Computed values

compound  space group  functional  formation energy per atom [eV/atom]
Cu2HgGeTe4  Ama2  r²SCAN  -0.10